DFT results

glassy SiMgON (32.9 at.% Si, 4.9 at.% Mg, 45.4 at.% O and 16.8 at.% N)
functional: r²SCAN
remark: a learned potential made the glass
low-frequency dielectric constant: 6.04

glassy tantalum silicon hafnium oxide (Si/(Ta+Si+Hf) = 0.28, Hf/(Ta+Si+Hf) = 0.2)
functional: r²SCAN
remark: a learned potential made the glass
low-frequency dielectric constant: 12.0

glassy Si0.778N0.222:H (19 at.% H, ρ = 2.310 g/cm³)
functional: r²SCAN
remark: a learned potential made the glass
low-frequency dielectric constant: 11.3

amorphous Ta45Te55 oxide
functional: r²SCAN
remark: a learned potential made the glass
low-frequency dielectric constant: 19.4

glassy Te-As-Se-Sb (24 at.% As, 24 at.% Se and 16 at.% Sb, balance Te)
functional: r²SCAN
remark: a learned potential made the glass
low-frequency dielectric constant: 27.8

amorphous Hf66Al24Sc10 oxide
functional: r²SCAN
remark: a learned potential made the glass
low-frequency dielectric constant: 17.4

glassy indium tin tungsten oxide (Sn/(In+Sn+W) = 0.36, W/(In+Sn+W) = 0.06)
functional: r²SCAN
remark: a learned potential made the glass
low-frequency dielectric constant: 15.9

glassy tantalum tungsten niobium oxide (W/(Ta+W+Nb) = 0.27, Nb/(Ta+W+Nb) = 0.14)
functional: r²SCAN
remark: a learned potential made the glass
low-frequency dielectric constant: 20.1

amorphous Zr37La31Al25Si7 oxide
functional: r²SCAN
remark: a learned potential made the glass
low-frequency dielectric constant: 20.3

glassy titanium niobium tantalum oxide (Nb/(Ti+Nb+Ta) = 0.36, Ta/(Ti+Nb+Ta) = 0.16)
functional: r²SCAN
remark: a learned potential made the glass
low-frequency dielectric constant: 24.7

glassy silicon zirconium aluminum boron oxide (Zr/(Si+Zr+Al+B) = 0.24, Al/(Si+Zr+Al+B) = 0.23, B/(Si+Zr+Al+B) = 0.22)
functional: r²SCAN
remark: a learned potential made the glass
low-frequency dielectric constant: 8.00

glassy Ge-Ti-Hf-Te-O (cation ratio Ge:Ti:Hf:Te = 72:12:10:6)
functional: r²SCAN
remark: a learned potential made the glass
low-frequency dielectric constant: 8.45

glassy Si0.582N0.418:H (21 at.% H, ρ = 2.543 g/cm³)
functional: r²SCAN
remark: a learned potential made the glass
low-frequency dielectric constant: 9.62

glassy silicon magnesium phosphorus oxide (Mg/(Si+Mg+P) = 0.25, P/(Si+Mg+P) = 0.23)
functional: r²SCAN
remark: a learned potential made the glass
low-frequency dielectric constant: 4.75

glassy aluminum zirconium hafnium oxide (Al0.77Zr0.16Hf0.07O1.615)
functional: r²SCAN
remark: a learned potential made the glass
low-frequency dielectric constant: 11.6

amorphous Al29Si28Ba22Ge21 oxide
functional: r²SCAN
remark: a learned potential made the glass
low-frequency dielectric constant: 8.14

amorphous La71Zr29 oxide
functional: r²SCAN
remark: a learned potential made the glass
low-frequency dielectric constant: 25.4

amorphous Si70Al30 oxynitride with 45% N
functional: r²SCAN
remark: a learned potential made the glass
low-frequency dielectric constant: 7.21

glassy silicon boron aluminum oxide (B/(Si+B+Al) = 0.18, Al/(Si+B+Al) = 0.17)
functional: r²SCAN
remark: a learned potential made the glass
low-frequency dielectric constant: 4.16

amorphous Ti51Hf49 oxide
functional: r²SCAN
remark: a learned potential made the glass
low-frequency dielectric constant: 22.6

glassy silicon aluminum boron oxide (Al/(Si+Al+B) = 0.33, B/(Si+Al+B) = 0.09)
functional: r²SCAN
remark: a learned potential made the glass
low-frequency dielectric constant: 4.77

glassy titanium tantalum niobium oxide (Ta/(Ti+Ta+Nb) = 0.29, Nb/(Ti+Ta+Nb) = 0.22)
functional: r²SCAN
remark: a learned potential made the glass
low-frequency dielectric constant: 23.4

glassy tantalum zirconium bismuth oxide (Ta0.77Zr0.18Bi0.05O2.36)
functional: r²SCAN
remark: a learned potential made the glass
low-frequency dielectric constant: 21.1

glassy zinc aluminum gallium magnesium oxide (Al/(Zn+Al+Ga+Mg) = 0.35, Ga/(Zn+Al+Ga+Mg) = 0.07, Mg/(Zn+Al+Ga+Mg) = 0.07)
functional: r²SCAN
remark: a learned potential made the glass
low-frequency dielectric constant: 10.4

glassy hafnium tantalum oxide (Ta/(Hf+Ta) = 0.48)
functional: r²SCAN
remark: a learned potential made the glass
low-frequency dielectric constant: 20.6

glassy tin hafnium indium tungsten oxide (Hf/(Sn+Hf+In+W) = 0.24, In/(Sn+Hf+In+W) = 0.11, W/(Sn+Hf+In+W) = 0.08)
functional: r²SCAN
remark: a learned potential made the glass
low-frequency dielectric constant: 15.1

amorphous Al40Hf38La22 oxide
functional: r²SCAN
remark: a learned potential made the glass
low-frequency dielectric constant: 17.6

glassy Se-Ge-Sb (34 at.% Ge and 12 at.% Sb, balance Se)
functional: r²SCAN
remark: a learned potential made the glass
low-frequency dielectric constant: 15.9

glassy zirconium aluminum tantalum oxide (Al/(Zr+Al+Ta) = 0.36, Ta/(Zr+Al+Ta) = 0.11)
functional: r²SCAN
remark: a learned potential made the glass
low-frequency dielectric constant: 18.2

glassy HfAlMgON (29.9 at.% Hf, 3.7 at.% Al, 2.9 at.% Mg, 54 at.% O and 9.5 at.% N)
functional: r²SCAN
remark: a learned potential made the glass
low-frequency dielectric constant: 18.9

glassy indium tin silicon oxide (Sn/(In+Sn+Si) = 0.34, Si/(In+Sn+Si) = 0.26)
functional: r²SCAN
remark: a learned potential made the glass
low-frequency dielectric constant: 12.7

glassy zirconium lanthanum aluminum oxide (La/(Zr+La+Al) = 0.32, Al/(Zr+La+Al) = 0.11)
functional: r²SCAN
remark: a learned potential made the glass
low-frequency dielectric constant: 25.3